Calculated properties

[r2SCAN+rVV10] wurtzite CdSe, Rh substitutional on Cd (RhCd): distance from the Rh atom to its nearest neighbour, Se (charge +1) = 2.43 Å, displacement of the Rh atom from the lattice site (charge +1) = 0.03 Å, distance from the Rh atom to its nearest neighbour, Se (charge 0) = 2.50 Å, displacement of the Rh atom from the lattice site (charge 0) = 0.02 Å